First-principles data

crystal & space group & functional & result \\
\hline
Er3RuC4 & Immm & DFT (r2SCAN) & width of the spectral range with hyperbolic behavior 0.00 eV; chroma √(a*² + b*²) 6; L* 69; a* 3; CIELAB b* -5; minimum plasma energy over polarizations 2.20 eV \\
CsBa2Bi2O7 & I4mm & G0W0 from r2SCAN & Fermi-level band narrowing in r2SCAN-based single-shot GW -10 %; width of the occupied bands in r²SCAN-based single-shot GW 6.89 eV; G0W0 quasiparticle weight at the Fermi level (r2SCAN starting point) 0.627 \\